DFT results

DFT-r2SCAN run on Cd3F12Na5 (space group P-62m, No. 189) finished: volume = 13.5 Å³ per atom
DFT-r2SCAN run on GaIr3La3 (space group Cmcm, No. 63) finished: bulk modulus = 104 GPa
DFT-r2SCAN run on Rh8Ta (space group I4/mmm, No. 139) finished: permittivity at 633 nm (ε1) = -18, permittivity at 633 nm (ε2) = 26
r²SCAN+U run on AcBaMnO4 (space group I4mm, No. 107) finished: unscreened plasma energy of free electrons = 1.95 eV, least unscreened plasma energy over polarisations = 0.42 eV, lowest plasmon = 1.74 eV, width of clear window above plasmon = 3.21 eV, sunlight absorbed by an opaque piece = 78 %, daylight through a 10 nm film = 89 %